Simulation summary

According to r2SCAN meta-GGA, CuPt6Zr in P4/mmm has an E_f of -0.6 eV atom⁻¹.